Ti2ZrSi2 (P4/mbm) (under uniaxial strain of -3% in the [001] direction) was studied in PBEsol+DMFT, where its highest long-lived on-site d-electron moment in the paramagnetic (PM) phase equals 0.113 Bohr magnetons, its max. d-shell μ_inst equals 1.636 Bohr magnetons and its m*/m_band equals 1.104.
Within PBEsol+DMFT, W3TiHf2C2 (P3m1) (ε_biax = +2.25% in the (0001) plane) is found to have a highest long-lived on-site d-electron moment in the paramagnetic (PM) phase of 0.148 Bohr magnetons, a max. d-shell μ_inst of 1.564 Bohr magnetons and a m*/m_band of 1.029.
Within PBEsol+DMFT, AgNiCo8 (P3m1) is found to have a highest long-lived on-site d-electron moment in the paramagnetic (PM) phase of 0.887 Bohr magnetons, a max. d-shell μ_inst of 1.647 Bohr magnetons and a m*/m_band of 2.215.
Within PBEsol+DMFT, Mn2Zn2N (P4/mmm) (on the lattice of Mn2Cu2N) is found to have a highest long-lived on-site d-electron moment in the paramagnetic (PM) phase of 3.265 Bohr magnetons and a max. d-shell μ_inst of 3.425 Bohr magnetons.
FeCaSrN2 (C2/m) (-2.25% strain along the [100] axis, no transverse cell relaxation) was studied in PBEsol+DMFT, where its highest long-lived on-site d-electron moment in the paramagnetic (PM) phase equals 3.056 Bohr magnetons and its max. d-shell μ_inst equals 3.232 Bohr magnetons.
CrC2 (P6/mmm) was studied in PBEsol+DMFT (remark: not the ground state), where its highest long-lived on-site d-electron moment in the paramagnetic (PM) phase equals 2.488 Bohr magnetons and its max. d-shell μ_inst equals 3.025 Bohr magnetons.
FeAuSb4 (P2/m) (-3% biaxial strain in the (001) plane) was studied in PBEsol+DMFT, where its highest long-lived on-site d-electron moment in the paramagnetic (PM) phase equals 0.322 Bohr magnetons, its max. d-shell μ_inst equals 1.640 Bohr magnetons and its m*/m_band equals 1.265.
Within PBEsol+DMFT, Au5Cr (Cmmm) (under uniaxial strain of -2.4% in the [010] direction) is found to have a highest long-lived on-site d-electron moment in the paramagnetic (PM) phase of 4.441 Bohr magnetons and a max. d-shell μ_inst of 4.509 Bohr magnetons.